Calculations on MgZn2HgSe4 (Pmm2) with PBE yield a longest Mg–neighbour distance in the first coordination sphere of 2.587 Å.

Calculations on orthorhombic Mg3 O4 Zn1 (Cmmm) (-2% equibiaxial strain in (001)) with PBEsol yield a longest Mg–neighbour distance in the first coordination sphere of 2.105 Å and a strain along the (001) plane normal of 1.161 %.

Calculations on monoclinic magnesium metasilicate (Cm) (-0.75% equibiaxial strain in (100)) with PBEsol yield a longest Mg–neighbour distance in the first coordination sphere of 2.297 Å and a strain along the (100) plane normal of 2.398 %.